MgPbSnSe3 (space group P3m1), (11-20) surface, 10.3 Å film
functional: HSE
specific surface energy: 0.3 J/m^2